Task: estimate the LAK on r²SCAN geometries result for a Zn atom (bonded to 4 O; 2.76 Å from the defect) at two interstitial H from a split H2 (charge 0; as one H on metal and a hydroxyl; the metals nearest to either H are Ga at 1.6 Å, Ga at 2.4 Å, Ga at 2.5 Å, Zn at 2.8 Å and Ga at 3.0 Å) in non-crystalline Ga-Zn oxide of metal composition Ga:Zn = 5:1 (remark: such values missed their lab check; a learned potential made the glass; the sign means little, as η is near 1).
Answer: C_Q(⁶⁷Zn) -12.8 MHz

Task: estimate the DFT (r2SCAN) result for a Zn atom (bonded to 4 O; 3.80 Å from the defect) at an O vacancy holding one H (charge -1; as H on metal; the missing O was bonded to 3 In; nearest metals In at 1.7 Å, In at 1.8 Å, In at 2.2 Å, Zn at 3.1 Å and In at 3.2 Å) in amorphous InGaZnO4 (a-InGaZnO4) (remark: such values missed their lab check; a learned potential made the glass; it may ionize in a larger cell; metals trap two of the electrons, and in HSE06 such forms are almost never as stable as charge +1).
Answer: C_Q(⁶⁷Zn) 19.7 MHz and ηQ 0.80